Calculated properties

| crystal | case | theory | remark | SAM formation energy per molecule vs the unfunctionalized surface and gas-phase precursor (negative if exothermic) [eV] |
|---|---|---|---|---|
| bare rutile TiO2(110) | ordered monolayer of the thiol C6H5F9S (R-SH → RS* + H*, R = 1H,1H,2H,2H-perfluorohexyl, H* on a surface anion), 3.49 molecules per nm², 2 per cell | r²SCAN+rVV10 on rev-vdW-DF2 geometries | not checked against measurements; sensitive to the slab's thickness; protons moved, so the layer isn't quite the equation's product | -1.49 |